Simulation summary

formula; symmetry; functional; remark; result
Ni₁₀Na₃O₂₀; P1̄; r2SCAN+rVV10; the magnetic order is undecided; "maximum on-site magnetic moment 0.79 Bohr magnetons; net magnetization 0.03 T; energy of the lowest non-ferromagnetic order relative to the ferromagnetic state -2 meV per magnetic atom"
Ca₂FeC₆N₆; P3̄1m; r2SCAN+rVV10; -; magnetization M 0.0 μB per atom